When monoclinic S4TeZr [P2/m] is calculated with r²SCAN, the r2SCAN band gap without spin-orbit coupling is 1.19 eV.

When monoclinic Ac2CaO6Pb [P21/c] is calculated with r²SCAN, the r2SCAN band gap without spin-orbit coupling is 2.92 eV.

When C13H13NO2 [Cc] is calculated with r²SCAN, the r2SCAN band gap without spin-orbit coupling is 3.66 eV.

We ran r²SCAN on NaAs [P21/c] and found that its r2SCAN band gap without spin-orbit coupling is 0.90 eV.

When rhombohedral Au3BaCsH6 [R3] is calculated with r²SCAN, the r2SCAN band gap without spin-orbit coupling is 2.93 eV.

When Sr2AcPaO6 [P21/c] is calculated with r²SCAN, the r2SCAN band gap without spin-orbit coupling is 3.79 eV.

When tetragonal BaBiHNa2 [P4/mmm] is calculated with r²SCAN, the r2SCAN band gap without spin-orbit coupling is 0.10 eV.

When K4Mo3O7(O2)4·2H2O [P-1] is calculated with r²SCAN, the r2SCAN band gap without spin-orbit coupling is 2.75 eV.